Computed values

formula	space group	system	method	result
AlScBaB2O7	R3	-	MACE-MPA-0 (machine-learned potential)	VRH shear modulus G 17.41 GPa; E_Hill 48.62 GPa; ω_max(Γ) of the simulation cell 1215 1/cm; alloy formation enthalpy from the R32 parent compounds BaAl2B2O7 and BaSc2B2O7 8.956 meV/atom; ν_VRH 0.396; aggregate compressional wave velocity VP 5.946 km/s
Al5Ag2	R-3m	-	PET-MAD-S 1.6 (machine-learned potential)	single-crystal elastic constant C44 28.36 GPa; ν_VRH 0.339
LaCuOS (lanthanum copper oxysulfide)	P-6m2	(11-20) slab, 6.0 Å film	PBE	electron affinity χ 1.92 eV
Ag3Sb	Pmmn	-	PBE	electronic density of states near the Fermi level (within about 0.2 eV) 0.214 states/eV per atom
1T-NiTe2	P-3m1	-	PBEsol	electronic density of states near the Fermi level (within about 0.2 eV) 0.528 states/eV per atom; mean Fermi velocity ⟨vF⟩ 6.185 10⁵ m/s
ordered TiPtGe0.5Si0.5	R3m	-	HSE03	calculated minimum direct band gap 1.855 eV
(100)-oriented AlGaInN3 surface	P21	9.8 Å film	HSE06@PBE	electron affinity χ 3.79 eV
(001)-oriented B20 manganese monosilicide surface	-	4.5 Å film	WC	workfunction 4.30 eV